1. amorphous InGaZnO4 with 6.9 OH per nm², C atom (bonded to 3 H and C) of intact adsorbed EtSH, coverage 0.86 per nm²: PBEsol ΔSCF on r²SCAN+rVV10 geometries (remark: its lab check passed, but had no case like this; one small patch, and a learned potential made the glass; the surface is metastable, as it has a lower form) core-level C 1s binding energy (from the vacuum level of the adsorbate-free surface, calibrated to one measured line) 290.34 eV
2. uncovered (110) face of tungsten, C atom (in C2H6Al; bonded to 3 H and Al, and to W of the surface) of reacted AlMe2Cl (split into C2H6Al (on W) and Cl (on W)), adsorption density 0.88 nm⁻²: r²SCAN ΔSCF on r²SCAN+rVV10 geometries (remark: its lab check passed, but had no case like this; other products may be lower) core-level C 1s binding energy (from the Fermi level, calibrated to one measured line) 283.37 eV